V5MoRu2C2N2 [C2, No. 5] by r2SCAN meta-GGA -> cell volume per atom 10.9 Å3/atom
ordered Cd0.2Hg0.8Se0.2Te0.8 [P1, No. 1] by r2SCAN meta-GGA -> cell volume per atom 34.2 Å3/atom
CdHg4SeS3Te [C222] by DFT (PBEsol) -> cell volume per atom 27.6 Å3/atom
Tl3ClBr2 [Immm] by PET-OMAD-S (machine-learned potential) -> cell volume per atom 34.0 Å3/atom
ordered LaCu4Al0.5In0.5 [Immm, No. 71] by DFT (PBEsol) -> cell volume per atom 16.4 Å3/atom
RbSn2Br5 [I4/mcm] by HSE06 hybrid DFT -> cell volume per atom 34.8 Å3/atom
ordered Al0.3In0.1Ga0.6P [P1, No. 1] by r2SCAN meta-GGA -> cell volume per atom 20.8 Å3/atom
Ca2Pd6Sb3 [P-62m] by PET-OMat-S (machine-learned potential) -> cell volume per atom 21.4 Å3/atom